Computed values

Sc35GeN32 (P4mm) by DFT-r2SCAN -> density 4.26 g/cm³, energy above competing phases 40 meV/atom, cohesive energy 6.44 eV/atom, states at Fermi level 0.14 per eV per atom